monoclinic BAl2N3 (space group #9), biaxial ε∥ = +1%, (100) plane | DFT (PBEsol) | energy relative to the unstrained cell: 3.096 meV/atom | mean in-plane stress, positive in tension: 5.540 GPa